First-principles data

low-density non-crystalline InGaZnO4 (mass density 5.24 g/cm³), O atom (bonded to 2 In and 1 Zn; 3.99 Å from the defect) at interstitial H (charge +1; as a hydroxyl; nearest metals Ga at 2.3 Å, Zn at 2.6 Å, Zn at 2.8 Å, Ga at 3.3 Å and In at 3.5 Å) by HSE06 on r2SCAN geometries (remark: such values missed their lab check; a learned potential made the glass) -> oxygen-17 quadrupolar coupling C_Q 5.28 MHz